Computed values

Crystal; Space group; Functional; Remark; E_form [eV/atom]
Fe14AlPb; Cmmm, #65; HSE; doubtful: the cell isn't fully relaxed; 0.03
Cs2K2ZnBi2; R-3m, #166; GGA-PBEsol; -; -0.36
Sr2TiPt4Ga3; P-4m2, #115; r²SCAN; -; -0.92
FeCo3Pt; P21/m, #11; r²SCAN; -; -0.09
CdSnO2Br2; P4mm, #99; rev-vdW-DF2; -; -1.09
Na2CoS2; Ibam, #72; GGA-PBEsol; -; -0.74
VPtTe4; P2/m, #10; DFT-LDA; -; -0.21
Au3Mg4; I4/mmm; HSE; -; -0.44
Al2GaSb2As; I4mm, #107; GGA-PBEsol; -; -0.01
ordered Ge0.5Sn0.5S0.5Te0.5; I-4m2, #119; PET-OMat-S (machine-learned potential); -; -0.16
BaAl2ZrO6; P21/c, #14; MACE-MPA-0 (machine-learned potential); -; -3.15
SnV3S5Te3; P3m1; DFT-LDA; doubtful: it includes the strain energy of another functional's geometry; -0.67
ordered GaAs0.25Sb0.75; I-42m, #121; r²SCAN; -; -0.27
Sr2Mn4GaSi3; Amm2, #38; r²SCAN; doubtful: it includes the strain energy of another functional's geometry; -0.29
Sr2TiBiSe6; R-3; OFR2; doubtful: it includes the strain energy of another functional's geometry; -1.17
NbSn2S3Te2Se; Cm, #8; r2SCAN+rVV10+SOC; doubtful: it includes the strain energy of another functional's geometry; -0.39